Calculated properties

EAM (force field) predicts that Co4WTi5 (space group P4/mmm) has a volume of 14.8 Å³/atom.
DFT-r2SCAN gives CuCaO2 (space group P4/mmm) (+3.6% shear deformation between [001] and [100]) a mean distance to the nearest neighbour of 2.048 Å, a shortest distance from Ca to its first shell of neighbours of 2.441 Å and a longest distance from Ca to its first shell of neighbours of 2.529 Å.
SevenNet-0 (machine-learned potential) predicts that PbGe7SeTe7 (space group Cm) (ε_[100] = -3%, uniaxial) has an energy relative to the unstrained cell of 0.585 meV/atom and a uniaxial stress, positive in tension of 0.234 GPa.
DFT-PBEsol predicts that PbHf2KO6 (space group C2/c) (cell parameters taken from KTi2PbO6) has a density of states within about 0.4 eV of the Fermi level of 0.189 states/eV per atom.
In experiments on unstrained PbO2 (β, P42/mnm), the optical gap is 1.7 eV. HSEsol gives pyrite-type PbO2 (space group Pa-3) (+1% biaxial strain in the (001) plane, other dimensions held) a calculated band gap of 0.00 eV.
MACE-MPA-0 (machine-learned potential) predicts that IrGaV6 (space group Pm-3) has an energy of formation of -0.35 eV/atom.
PET-OMat-S (machine-learned potential) gives Ni3Co4 (space group I4/mmm) an energy of formation of 0.00 eV/atom.
DFT-PBEsol gives Cs4KCuO2Te (space group P4/mmm) an energy of formation of -1.07 eV/atom.
DFT-HSE06 gives Bi2Sr2O7 (space group C2/m) (cell parameters taken from Sr2V2O7) a mean distance to the nearest neighbour of 2.016 Å and a mean distance from the Bi site to its 4 nearest neighbours of 1.964 Å.
DFT-r2SCAN gives HgAg2SbTe4 (space group I-42m) a calculated band gap of 0.00 eV.
sX-LDA predicts that Al2PAs (space group R-3m) has a calculated smallest direct gap of 0.896 eV.
PBEsol+DMFT gives CoRb3H6 (space group Fm-3m) (biaxially strained by +1.2% in the (111) plane) a calculated band gap of 1.89 eV.